First-principles data

Compound, Symmetry, Theory, Shear modulus (Hill average) [GPa], Young's modulus (Hill average) [GPa], Elastic constant C11 [GPa], Elastic constant C12 [GPa], Elastic constant C13 [GPa], Elastic constant C33 [GPa]
Cd₇CaO₈, No. 156, SevenNet-l3i5 (machine-learned potential), 19.28, 54.14, 127.5, 88.15, 80.03, 103.4
BiCuSr, No. 109, PET-OMat-S (machine-learned potential), 20.72, 52.82, 65.90, 20.00, 24.44, 85.53